Within r²SCAN, Li3SF (Pm-3m) is found to have a density ρ of 2.11 g/cm³, an energy relative to the most stable decomposition products of 81 meV atom⁻¹ and a cohesive energy (E<sub>coh</sub>) of 3.81 eV per atom.
Within HSE, LaGeO2N (C2/c, #15) is found to have a computed electronic band gap of 4.61 eV.
The (101) surface of tetragonal CaLaBiO<sub>2</sub>F<sub>4</sub> (I4mm) was studied in r²SCAN, where its γ<sub>surf</sub> equals 0.65 J m⁻².
cubic Pd<sub>7</sub>Au (Fm-3m) was studied in r²SCAN, where its computed electronic band gap equals 0.00 eV.
Within r²SCAN, tetragonal Rh<sub>2</sub>Ir<sub>2</sub>Pt<sub>4</sub>P<sub>3</sub> (I4<sub>1</sub>md) is found to have a cell volume per atom of 14.6 A^3/atom.
Within r2SCAN+rVV10, 2H-NbS2 (P63/mmc) is found to have an energy cost of exfoliation per unit area (ΔE<sub>exf</sub>) of 22.9 meV/Å² and an exfoliation energy per unit area without the van der Waals term of 4.7 meV/Å².
Within r²SCAN, the (211) surface of TiO2-OI (Pbca) is found to have a γ<sub>surf</sub> of 0.96 J m⁻². As measured, TiO2 (brookite, Pbca) has a mean surface energy of 1 J/m² (calorimetry).
Within r2SCAN+rVV10, hexagonal InTe (P6<sub>3</sub>/mmc) is found to have a magnetization M of 0.00 μB per atom.